Simulation summary

[GGA-PBEsol] Sc₂VAsO₈ in I4̄ (remark: doubtful): harmonic mean of the directional hole effective masses = 2.367 mₑ
[TASK] Ag2ZnSiSeTe3 in Cm: harmonic mean of the directional hole effective masses = 0.310 mₑ
[vdW-DF-cx] Mg₂GeO₄ in I4/mmm, at 16 GPa: harmonic mean of the directional hole effective masses = 1.220 mₑ
[vdW-DF-cx] In₂Ga₃P₄As in Cm: harmonic mean of the directional hole effective masses = 0.153 mₑ